| formula | space group | theory | theoretical band-gap energy [eV] |
|---|---|---|---|
| Cs₃AlF₆ | No. 87 | evGW@r2SCAN | 11.04 |